DFT results

Al3Li (space group Pm-3m), Li on Al's site
functional: PBEsol + dilute-defect thermodynamics
remark: not checked against measurements; defects are too plentiful for the dilute model
effective formation energy at low temperature (stoichiometric crystal): 0.23 eV

4H-SiC (space group P63mc), interstitial F next to interstitial O, 4H polytype, charge 0, spin 1/2, about Cs symmetry, nucleus: Si with 1 O at 1.76 Å and 4 C at 1.83 to 2.22 Å, 2.22 Å from the atom with the most spin
functional: r2SCAN on HSE06 geometries
remark: this charge is never the stable one
net spin on the atom (in its Voronoi cell): 0.019 electrons